According to r2SCAN meta-GGA, a (10-10)-oriented Pt3GeBi5 surface (P31m) (22.7 Å film) has a density of states within about 0.2 eV of the Fermi level of 0.407 states/eV per atom.
According to r2SCAN meta-GGA, ZrTi3C2S2 (P3m1) has a density of states within about 0.2 eV of the Fermi level of 0.253 states/eV per atom, a shear modulus (Hill average) of 134.5 GPa, a Young's modulus (Hill average) of 323.6 GPa, an elastic constant C11 of 336.7 GPa, an elastic constant C12 of 90.65 GPa and an elastic constant C13 of 104.5 GPa.
At the DFT-LDA level, TiNiCuAl (F-43m) shows a density of states within about 0.2 eV of the Fermi level of 0.514 states/eV per atom and a mean Fermi velocity of 3.135 10⁵ m/s.
According to HSE06 hybrid DFT, the (100) surface of YMn2GeSi (I4mm) (5.8 Å film) has a density of states within about 0.2 eV of the Fermi level of 0.396 states/eV per atom, a spin polarisation near the Fermi level of -0.93 % and a largest spin moment on one atom of 3.687 μB.
At the DFT (PBEsol) level, a (100)-oriented BaIrAs2 surface (Cmcm) (11.5 Å film) shows a density of states within about 0.2 eV of the Fermi level of 0.467 states/eV per atom.
According to DFT (PBEsol), the (110) surface of CuAlGe (F-43m) (4.1 Å film) has a density of states within about 0.2 eV of the Fermi level of 0.301 states/eV per atom.
According to HSE06 hybrid DFT, a (110)-oriented Y4ScS4 surface (I4/m) (11.9 Å film) has a density of states within about 0.2 eV of the Fermi level of 0.515 states/eV per atom.
According to DFT-LDA, a (11-20)-oriented Hf2PSe surface (R3m) (7.2 Å film) has a density of states within about 0.2 eV of the Fermi level of 0.655 states/eV per atom.
At the HSE06 hybrid DFT level, the (001) surface of BaMg2Au (Cmcm) (12.6 Å film) shows a density of states within about 0.2 eV of the Fermi level of 0.512 states/eV per atom.
At the TM level, a (110)-oriented Ir2Sn3 surface (C2/c) (10.3 Å film) shows a density of states within about 0.2 eV of the Fermi level of 0.481 states/eV per atom.
At the r2SCAN meta-GGA level, the (10-10) surface of HfTaGaC (P-3m1) (13.7 Å film) shows a density of states within about 0.2 eV of the Fermi level of 0.404 states/eV per atom.
At the DFT (PBEsol) level, a (11-20)-oriented Ge9C surface (R3m) (5.8 Å film) shows a density of states within about 0.2 eV of the Fermi level of 0.257 states/eV per atom.